Calculated properties

| compound | theory | interface energy [J/m²] |
|---|---|---|
| Cr₃Si in contact with F-terminated diamond (111) | r2SCAN meta-GGA | -2.66 |